Calculated properties

With DFT (PBEsol), we obtain for orthorhombic scandium monosilicide in Pnma (using the TiSi cell parameters) a phonon-limited resistivity at 300 K of 14.3 μΩ cm. Experiment gives unstrained ScSi (Cmcm) a resistivity of 30 μΩ cm (293 K).
Calculations on tetragonal BaCaSr₄In₂O₂ in I4/mmm (shear strain of +2.25% between the [001] and [100] directions) with r2SCAN+D3(BJ) yield a density of states within about 0.2 eV of the Fermi level of 0.734 states/eV per atom, an energy relative to the unstrained cell of 1.574 meV/atom and a shear stress of 0.808 GPa.
Calculations on tetragonal manganese aluminum in P4/mmm (under 10 GPa) with DFT (PBEsol) yield a volume of 11.7 Å³/atom.
With DFT (PBEsol), we obtain for tetragonal Zr₂Pt₂GaSb in I4̄2d (under 4 GPa) a computed band gap of 1.13 eV.
Calculations on trigonal strontium hexafluorozirconate in P312 with DFT (r2SCAN) yield a static permittivity of 6.5.
Calculations on monoclinic AgCdGaSe₃ in Cm with r2SCAN+rVV10 yield a volume of 25.8 Å³/atom.
Calculations on monoclinic Mn₂BiSe in C2/m with HSEsol yield a volume of 22.1 Å³/atom.
Calculations on trigonal Al₂NP in P3m1 (+1% (0001) biaxial strain, out-of-plane dimension fixed) with r2SCANh yield a computed smallest direct gap of 0.811 eV.
Calculations on orthorhombic La₃CuGe₃ in Imm2 ((001) plane strained biaxially by -2%) with BLYP yield a computed band gap of 0.00 eV.
Calculations on trigonal RuNi in P3̄m1 with DFT (LDA) yield a computed band gap of 0.00 eV.
With DFT (r2SCAN), we obtain for orthorhombic MnGa in Cmcm (shear strain of +3.6% between the [100] and [010] directions) (remark: without LO-TO splitting) a top optical phonon of 258 cm-1.
With rMGGAC, we obtain for monoclinic LaAuSO₂ in P2₁ (-3.6% (001) biaxial strain, out-of-plane dimension fixed) a computed band gap of 1.74 eV.